compound, case, theory, isotropic hyperfine parameter a for ¹¹B [MHz], b(¹¹B) (A∥ = a + 2b) [MHz], ¹¹B nuclear quadrupole coupling eQV_zz/h [MHz], net spin within the atom's Voronoi cell [electrons]
c-BN, "carbon–carbon complex (C(N)–C(N)), charge -1, spin 1/2, about C2v symmetry, nucleus: B with 4 N at 1.56 to 1.57 Å, 3.97 Å from the atom with the most spin, mean of 2 alike", PBEsol on HSE06 geometries, 2.62, 1.02, -0.09, 0.006